Simulation summary

We ran r2SCAN+D3(BJ) on Zr₃SiO₈ (space group I4̄2m, #121) (remark: doubtful: it includes the strain energy of another functional's geometry) and found that its formation energy is -3.58 eV/atom.

When Ti₅Cu (space group Cmmm, #65) is calculated with PET-OMAD-S (machine-learned potential) (remark: doubtful: it relaxed to a cell whose proportions differ from the given one's by over 8%), the formation energy is 0.00 eV/atom.

We ran PET-MAD-S 1.6 (machine-learned potential) on Si₆GeSn₅ (space group P3m1, #156) and found that its formation energy is 0.15 eV/atom.

We ran DFT (PBEsol) on BaNa₂Y (space group P4/mmm, #123) and found that its formation energy is 0.29 eV/atom.